Computed values

DFT-r2SCAN predicts that SnZrHfN [#187] has a colour CIELAB (L*) of 78, a colour CIELAB (a*) of -1, a colour CIELAB (b*) of -3 and a colour CIELAB (C*) of 3. DFT-r2SCAN predicts that Al2ZrHf [#123] has a colour CIELAB (L*) of 75, a colour CIELAB (a*) of 1, a colour CIELAB (b*) of 1 and a colour CIELAB (C*) of 1.